Relaxed structures from a DFT study of Bi on As's site at the As core of the 90° Shockley partial in GaAs (F-43m)

They can include metastable forms and reference structures, such as a clean host or a free molecule. Learned potentials proposed many of the starting structures, and made any amorphous part.

The defect in the dipole's cell (As287BiGa288, charge +2), relaxed in r2SCAN:
576
Lattice="19.6274 -19.6999 0.0151 21.968 19.6999 -0.0305 0 0 16.0337" pbc="T T T"
Ga 22.725 -15.987 0.01
As 15.683 -13.528 0.011
As 22.624 -13.534 0.006
Ga 18.003 -12.706 0.012
As 10.98 -10.251 0.022
As 17.969 -10.247 0.008
Ga 20.287 -9.432 0.006
As 20.32 -6.974 0.005
As 27.203 -6.987 -0.002
Ga 22.636 -6.152 0.003
Ga 29.509 -6.197 0.014
Ga 8.599 -6.127 0.015
Ga 15.701 -6.144 0.002
As 36.238 -3.797 -0.008
As 8.509 -3.663 0.017
As 15.822 -3.686 -0.002
As 22.752 -3.693 0.001
As 29.564 -3.737 0.006
Ga 3.816 -2.87 0.011
Ga 18.182 -2.873 0.002
As 18.515 -0.427 0
Ga 1.12 0.425 0.011
As 35.456 2.827 0.011
As 21.14 2.872 -0.007
As 14.351 2.999 -0.005
Ga 23.474 3.71 -0.009
Ga 37.766 3.716 -0.008
Ga 16.643 3.751 -0.005
As 30.594 6.123 0.034
As 16.711 6.183 0.004
As 23.583 6.164 -0.005
Ga 19.006 6.992 -0.005
Ga 25.913 6.977 0
Ga 32.938 6.961 0.002
As 12.135 9.41 -0.012
As 19.026 9.438 0
As 25.948 9.439 -0.003
Ga 14.437 10.189 0.031
Ga 21.323 10.265 -0.008
Ga 28.274 10.259 0.008
As 21.285 12.72 -0.011
As 28.249 12.726 -0.007
Ga 16.695 13.46 -0.008
Ga 23.588 13.542 -0.014
As 23.479 16 -0.024
Ga 18.861 16.793 -0.016
As 3.47 -0.415 0.062
Ga 7.896 0.426 0.07
Ga 30.573 3.643 0.098
As 14.417 12.623 0.078
Ga 31.882 -3.019 0.196
Ga 13.895 0.618 0.243
As 32.479 -0.633 0.793
Ga 11.62 0.617 1.334
As 34.774 -0.622 1.778
Ga 12.175 -6.063 1.948
As 12.233 -3.576 1.862
As 28.782 -0.471 1.942
Ga 24.297 0.429 1.938
As 10.964 2.935 1.904
Ga 8.702 7.016 1.95
As 16.994 -16.814 2.014
Ga 19.294 -15.978 2.016
As 19.174 -13.528 2.012
As 26.044 -13.5 1.99
Ga 14.472 -12.744 2.016
Ga 21.476 -12.707 2.009
As 14.466 -10.262 2.01
As 21.44 -10.254 2.007
As 28.308 -10.255 1.99
Ga 30.617 -9.506 2.001
Ga 9.815 -9.394 2.03
Ga 16.8 -9.434 2.014
Ga 23.741 -9.429 2.006
As 30.607 -7.079 2.005
As 16.838 -6.966 2.019
As 23.768 -6.978 2.004
As 9.828 -6.902 2.016
Ga 19.174 -6.155 2.012
Ga 26.074 -6.171 1.999
As 5.026 -3.672 2.023
As 19.297 -3.694 2.017
As 26.164 -3.715 1.994
Ga 35.122 -3.047 2.018
Ga 21.634 -2.86 2.002
Ga 28.469 -2.928 2.008
Ga 14.669 -2.825 1.982
As 21.946 -0.411 1.987
Ga 17.478 0.427 2.019
Ga 39.308 0.437 1.981
As 4.238 2.876 2
As 17.713 2.874 2.001
As 24.629 2.875 1.987
Ga 34.157 3.575 2.011
Ga 20.022 3.704 1.999
Ga 27.005 3.675 1.996
Ga 6.489 3.765 1.963
Ga 13.212 3.822 1.977
As 27.084 6.144 2.001
As 34.101 6.075 1.995
As 13.27 6.238 2.004
As 20.128 6.157 2
Ga 15.579 6.977 2.012
Ga 22.437 6.989 1.999
Ga 29.429 6.953 2.043
As 15.587 9.41 2.028
As 22.474 9.447 1.998
As 29.46 9.438 2.015
Ga 17.877 10.238 2.007
Ga 24.788 10.271 1.999
As 17.84 12.685 2.007
As 24.763 12.732 1.994
Ga 20.125 13.521 1.997
Ga 27.08 13.565 1.998
As 20.017 15.975 1.987
Ga 22.296 16.814 1.981
As 21.994 19.273 1.985
Ga 32.893 -6.305 2.111
Ga 7.345 -2.808 2.06
As 15.173 -0.406 2.063
Ga 4.641 0.433 2.059
As 31.705 2.778 2.135
As 32.861 -3.871 2.228
As 7.029 -0.352 2.199
Ga 31.024 0.405 2.466
As 11.757 -0.37 3.669
Ga 11.169 -2.769 3.918
As 38.108 -0.429 3.919
Ga 27.64 0.403 3.9
Ga 35.731 0.421 3.891
Ga 9.857 3.813 3.935
As 9.846 6.238 3.947
As 20.444 -16.82 4.019
Ga 22.73 -15.983 4.018
As 15.68 -13.539 4.015
As 22.618 -13.537 4.014
Ga 18.001 -12.714 4.014
Ga 24.907 -12.714 4.008
As 10.981 -10.263 4.026
As 17.972 -10.256 4.013
As 24.865 -10.271 4.008
Ga 27.16 -9.475 3.998
Ga 13.303 -9.393 4.006
Ga 20.29 -9.438 4.011
As 20.326 -6.981 4.01
As 27.157 -7.043 4.004
As 13.322 -6.903 3.985
Ga 29.467 -6.334 4.008
Ga 22.64 -6.152 4.006
Ga 15.678 -6.116 4.02
Ga 8.671 -6.017 4.026
As 29.457 -3.919 3.995
As 36.251 -3.776 4.038
As 22.755 -3.697 4.002
As 15.771 -3.647 4.03
As 8.694 -3.506 4.029
Ga 3.793 -2.883 4.019
Ga 18.152 -2.854 4.016
Ga 25.07 -2.874 3.995
As 3.463 -0.426 4.02
As 25.335 -0.421 3.97
Ga 1.141 0.43 4.002
Ga 20.846 0.427 4.015
As 28.144 2.829 4.022
As 14.29 2.881 3.964
As 21.147 2.874 4
As 35.426 2.86 3.996
As 7.574 2.994 3.988
Ga 16.589 3.689 4.002
Ga 23.481 3.709 3.992
Ga 37.762 3.705 3.979
As 16.687 6.137 4.012
As 23.592 6.169 3.998
Ga 32.938 6.943 4.007
Ga 12.139 7.02 4.005
Ga 18.987 6.964 4.005
Ga 25.922 6.991 4
As 12.13 9.445 4.008
As 19.017 9.415 4.006
As 25.968 9.461 4
Ga 14.442 10.192 4.035
Ga 21.315 10.25 4.004
Ga 28.296 10.305 4.007
As 21.279 12.706 4.001
As 28.304 12.788 3.997
Ga 16.697 13.475 4.02
Ga 23.58 13.53 3.997
As 23.464 15.986 3.988
Ga 18.864 16.816 3.983
As 18.492 -0.408 4.064
Ga 14.058 0.42 4.058
Ga 30.566 3.616 4.128
As 30.593 6.103 4.069
As 14.428 12.621 4.072
Ga 31.668 -3.047 4.23
Ga 8.053 0.61 4.262
As 31.143 -0.642 4.768
Ga 10.321 0.612 5.35
As 28.84 -0.623 5.763
As 34.798 -0.479 5.921
Ga 39.262 0.424 5.935
As 10.944 2.93 5.915
As 16.967 -16.822 6.018
Ga 19.276 -15.989 6.021
As 19.162 -13.536 6.022
As 26.044 -13.499 6.024
Ga 14.509 -12.701 6.018
Ga 21.468 -12.717 6.02
As 21.431 -10.263 6.018
As 28.309 -10.256 6.003
As 14.485 -10.233 6.007
Ga 30.612 -9.483 6.029
Ga 9.816 -9.398 6.028
Ga 16.815 -9.424 6.015
Ga 23.732 -9.44 6.01
As 30.605 -7.055 6.035
As 16.852 -6.963 6.01
As 23.754 -6.992 6.012
As 9.828 -6.906 6.027
Ga 19.185 -6.152 6.012
Ga 26.059 -6.203 6.01
Ga 12.172 -6.063 6.008
As 26.122 -3.756 6.009
As 5.005 -3.699 6.016
As 19.308 -3.695 6.008
As 12.224 -3.571 6.004
Ga 28.421 -3.028 5.98
Ga 21.645 -2.864 6.007
Ga 35.085 -2.945 6.014
Ga 7.316 -2.831 6.015
As 21.959 -0.415 6.009
Ga 4.489 0.436 6.044
Ga 24.281 0.442 5.986
As 4.235 2.887 6.01
As 17.696 2.865 6.011
As 24.611 2.885 6.002
Ga 13.234 3.727 5.973
Ga 20.015 3.694 6.003
Ga 26.97 3.701 5.996
Ga 34.238 3.692 6.034
Ga 6.499 3.766 6.019
As 13.258 6.169 5.993
As 20.124 6.15 6.009
As 27.073 6.163 6.009
As 34.156 6.154 6.009
Ga 8.708 7.009 5.968
Ga 15.56 6.957 6.014
Ga 22.436 6.979 6.004
Ga 29.412 6.987 6.036
As 15.582 9.393 6.03
As 22.472 9.437 6.007
As 29.453 9.459 6.016
Ga 17.875 10.218 6.011
Ga 24.787 10.257 6.005
As 17.847 12.664 6.011
As 24.756 12.718 6
Ga 20.124 13.527 6.002
Ga 27.071 13.543 5.998
As 20.016 15.986 5.991
Ga 22.297 16.824 5.991
As 21.989 19.285 5.968
Ga 32.902 -6.296 6.084
Ga 14.634 -2.795 6.056
As 6.783 -0.411 6.099
Ga 17.323 0.425 6.067
As 31.911 2.826 6.138
As 32.873 -3.861 6.155
As 14.926 -0.343 6.195
Ga 32.566 0.441 6.428
As 10.191 -0.398 7.674
Ga 10.827 -2.795 7.919
As 25.473 -0.418 7.927
Ga 27.862 0.42 7.89
Ga 35.93 0.387 7.892
Ga 9.871 3.78 7.933
As 20.436 -16.822 8.026
Ga 22.725 -15.986 8.028
As 15.681 -13.529 8.027
As 22.623 -13.534 8.023
Ga 18.001 -12.706 8.027
Ga 24.904 -12.674 8.017
As 10.981 -10.249 8.036
As 17.969 -10.247 8.024
As 24.878 -10.234 8.016
Ga 13.314 -9.417 8.014
Ga 20.288 -9.431 8.021
Ga 27.181 -9.436 8.007
As 20.321 -6.973 8.021
As 27.2 -6.99 8.016
As 13.353 -6.943 7.992
Ga 22.639 -6.151 8.018
Ga 29.505 -6.208 8.033
Ga 8.599 -6.126 8.032
Ga 15.701 -6.144 8.018
As 36.236 -3.795 8.001
As 8.509 -3.663 8.035
As 15.822 -3.686 8.015
As 22.757 -3.691 8.015
As 29.556 -3.75 8.023
Ga 3.816 -2.87 8.03
Ga 18.182 -2.873 8.018
Ga 25.078 -2.863 8.008
As 18.513 -0.427 8.016
As 38.232 -0.437 7.969
Ga 1.118 0.424 8.032
Ga 20.837 0.427 7.997
As 35.451 2.826 8.015
As 7.625 2.891 8.002
As 21.139 2.873 8.01
As 28.179 2.861 7.974
As 14.351 3 8.012
Ga 23.473 3.711 8.007
Ga 37.761 3.714 8.003
Ga 16.642 3.751 8.012
As 30.595 6.132 8.03
As 9.839 6.208 7.966
As 16.71 6.184 8.021
As 23.583 6.165 8.013
Ga 12.139 6.982 7.995
Ga 19.006 6.992 8.014
Ga 25.914 6.976 8.017
Ga 32.939 6.963 8.01
As 12.134 9.409 8.004
As 19.026 9.437 8.02
As 25.949 9.438 8.015
Ga 14.437 10.187 8.032
Ga 21.323 10.265 8.011
Ga 28.274 10.258 8.026
As 21.285 12.72 8.008
As 28.249 12.726 8.011
Ga 16.693 13.461 8.006
Ga 23.588 13.542 8.005
As 23.48 16 7.996
Ga 18.857 16.798 7.995
As 3.469 -0.416 8.081
Ga 7.898 0.426 8.086
Ga 30.576 3.658 8.065
As 14.416 12.619 8.064
Ga 31.865 -3.03 8.209
Ga 13.895 0.618 8.262
As 32.435 -0.636 8.687
Ga 11.621 0.618 9.351
As 34.709 -0.616 9.767
As 12.233 -3.576 9.879
Ga 24.301 0.43 9.94
As 10.965 2.935 9.92
As 16.986 -16.814 10.027
Ga 19.289 -15.979 10.031
As 19.171 -13.529 10.028
As 26.042 -13.503 10.007
Ga 14.474 -12.738 10.031
Ga 21.474 -12.708 10.025
As 14.468 -10.258 10.026
As 21.438 -10.255 10.023
As 28.304 -10.261 10.007
Ga 30.613 -9.511 10.018
Ga 9.816 -9.396 10.045
Ga 16.802 -9.433 10.031
Ga 23.74 -9.43 10.023
As 30.602 -7.087 10.024
As 16.839 -6.965 10.035
As 23.767 -6.978 10.02
As 9.828 -6.903 10.032
Ga 19.175 -6.154 10.027
Ga 26.072 -6.172 10.017
Ga 12.175 -6.063 9.964
As 5.026 -3.674 10.042
As 19.298 -3.694 10.032
As 26.166 -3.713 10.014
Ga 35.115 -3.035 10.02
Ga 21.635 -2.86 10.016
Ga 28.475 -2.929 10.025
Ga 14.67 -2.825 9.999
As 28.764 -0.462 9.951
As 21.949 -0.411 9.994
Ga 17.479 0.428 10.037
Ga 39.282 0.435 9.988
As 4.237 2.875 10.017
As 17.713 2.876 10.019
As 24.633 2.874 10
Ga 34.163 3.59 10.009
Ga 20.022 3.704 10.017
Ga 27.011 3.669 10.011
Ga 6.488 3.763 9.979
Ga 13.212 3.823 9.993
As 27.088 6.139 10.015
As 34.105 6.086 10.008
As 13.269 6.238 10.021
As 20.129 6.157 10.018
Ga 8.701 7.011 9.966
Ga 15.578 6.981 10.026
Ga 22.438 6.989 10.017
As 15.584 9.414 10.039
As 22.474 9.446 10.017
As 29.463 9.43 10.03
Ga 17.873 10.24 10.024
Ga 24.789 10.269 10.017
As 17.834 12.689 10.024
As 24.763 12.731 10.012
Ga 20.121 13.524 10.013
Ga 27.08 13.563 10.017
As 20.01 15.978 10.002
Ga 22.29 16.815 9.998
As 21.976 19.274 9.999
Ga 32.902 -6.348 10.105
Ga 7.346 -2.809 10.078
As 15.175 -0.405 10.081
Ga 4.641 0.432 10.076
As 31.705 2.84 10.104
Ga 29.436 6.942 10.055
As 32.883 -3.93 10.196
As 7.029 -0.353 10.216
Ga 31.01 0.488 10.294
As 11.756 -0.37 11.687
Ga 11.169 -2.769 11.935
As 38.083 -0.428 11.931
Ga 27.615 0.401 11.926
Ga 35.696 0.426 11.912
As 20.439 -16.822 12.034
Ga 22.726 -15.986 12.034
As 15.678 -13.538 12.031
As 22.614 -13.54 12.03
Ga 18 -12.715 12.03
Ga 24.904 -12.719 12.025
As 10.982 -10.262 12.042
As 17.971 -10.257 12.03
As 24.859 -10.278 12.025
Ga 27.153 -9.487 12.015
Ga 13.305 -9.391 12.022
Ga 20.289 -9.439 12.027
As 27.144 -7.058 12.022
As 20.324 -6.982 12.026
As 13.323 -6.901 12.002
Ga 29.449 -6.348 12.027
Ga 22.637 -6.154 12.023
Ga 15.679 -6.115 12.036
Ga 8.672 -6.02 12.043
As 29.44 -3.936 12.021
As 36.238 -3.764 12.05
As 22.751 -3.699 12.018
As 15.772 -3.646 12.046
As 8.694 -3.508 12.046
Ga 3.791 -2.884 12.035
Ga 18.154 -2.854 12.032
Ga 25.066 -2.876 12.013
As 3.458 -0.426 12.034
As 25.315 -0.422 11.976
Ga 1.134 0.428 12.012
Ga 20.854 0.425 12.029
As 28.147 2.823 12.04
As 14.29 2.882 11.981
As 21.15 2.873 12.017
As 35.414 2.868 12.008
As 7.573 2.993 12.005
Ga 16.589 3.693 12.019
Ga 23.486 3.705 12.009
Ga 37.755 3.704 11.993
Ga 9.857 3.812 11.952
As 16.685 6.142 12.029
As 9.845 6.237 11.964
As 23.595 6.165 12.015
Ga 32.942 6.946 12.023
Ga 12.138 7.02 12.022
Ga 18.986 6.965 12.021
Ga 25.926 6.986 12.016
As 12.129 9.444 12.026
As 19.014 9.416 12.023
As 25.97 9.457 12.016
Ga 21.312 10.251 12.021
Ga 28.3 10.296 12.025
As 21.275 12.707 12.016
As 28.306 12.781 12.015
Ga 16.689 13.482 12.035
Ga 23.577 13.531 12.013
As 23.461 15.987 12.003
Ga 18.854 16.818 11.997
As 18.498 -0.408 12.079
Ga 14.058 0.42 12.075
Ga 30.571 3.604 12.141
As 30.599 6.095 12.089
Ga 14.443 10.187 12.052
As 14.426 12.613 12.089
Ga 31.707 -3.215 12.203
Ga 8.053 0.609 12.279
Bi 31.263 -0.608 12.775
Ga 10.321 0.612 13.369
As 28.725 -0.619 13.833
Ga 39.258 0.424 13.945
As 10.944 2.93 13.933
As 16.961 -16.823 14.033
Ga 19.272 -15.991 14.036
As 19.159 -13.538 14.039
As 26.043 -13.5 14.041
Ga 14.519 -12.688 14.036
Ga 21.465 -12.72 14.037
As 21.427 -10.267 14.035
As 28.308 -10.258 14.02
As 14.489 -10.225 14.024
Ga 30.61 -9.483 14.047
Ga 9.817 -9.401 14.046
Ga 16.819 -9.419 14.032
Ga 23.728 -9.446 14.028
As 16.853 -6.96 14.027
As 23.745 -6.999 14.03
As 9.828 -6.908 14.045
Ga 19.186 -6.151 14.029
Ga 26.048 -6.213 14.028
Ga 12.173 -6.064 14.025
As 26.108 -3.771 14.027
As 5.004 -3.7 14.031
As 19.308 -3.695 14.025
As 12.225 -3.571 14.021
Ga 28.399 -3.026 14.008
Ga 21.644 -2.864 14.024
Ga 35.085 -2.943 14.043
Ga 7.316 -2.832 14.031
As 34.821 -0.466 13.983
As 21.962 -0.416 14.028
Ga 24.285 0.439 14.008
As 4.234 2.887 14.025
As 17.696 2.866 14.027
As 24.617 2.882 14.021
Ga 13.235 3.728 13.99
Ga 20.017 3.692 14.019
Ga 26.977 3.698 14.017
Ga 6.498 3.765 14.036
As 20.125 6.149 14.024
As 13.258 6.17 14.011
As 27.076 6.16 14.028
As 34.168 6.177 14.029
Ga 8.707 7.008 13.985
Ga 15.559 6.96 14.034
Ga 22.437 6.978 14.019
As 22.471 9.436 14.022
As 29.456 9.45 14.037
Ga 17.872 10.221 14.027
Ga 24.787 10.256 14.02
As 17.842 12.667 14.025
As 24.755 12.717 14.015
Ga 20.121 13.528 14.018
Ga 27.071 13.541 14.013
As 20.011 15.987 14.005
Ga 22.293 16.824 14.005
As 21.986 19.285 13.979
As 30.606 -7.055 14.052
Ga 32.915 -6.326 14.12
Ga 14.635 -2.795 14.073
As 6.782 -0.412 14.115
Ga 4.487 0.436 14.057
Ga 17.327 0.426 14.082
Ga 34.264 3.724 14.059
Ga 29.418 6.973 14.062
As 15.578 9.398 14.054
As 32.89 -3.899 14.189
As 14.929 -0.343 14.211
As 31.935 2.889 14.197
Ga 32.677 0.571 14.676
As 10.19 -0.399 15.692
Ga 10.827 -2.796 15.936
Ga 27.838 0.418 15.926
Ga 35.982 0.393 15.933
Ga 9.871 3.78 15.95
As 20.436 -16.822 16.041
Ga 24.905 -12.674 16.034
As 24.879 -10.233 16.033
Ga 13.313 -9.418 16.033
Ga 27.183 -9.434 16.024
As 13.352 -6.943 16.01
Ga 25.071 -2.865 16.026
As 25.458 -0.419 15.969
As 38.269 -0.44 15.996
Ga 20.841 0.427 16.017
As 7.624 2.891 16.018
As 28.174 2.856 16.003
As 9.839 6.209 15.983
Ga 12.139 6.982 16.013
